Computed values

Formula; Space group; Functional; Surface energy per unit area [J m⁻²]
In2Hg2Te(01-15) surface; R-3m, no. 166; r2SCAN+rVV10; 0.4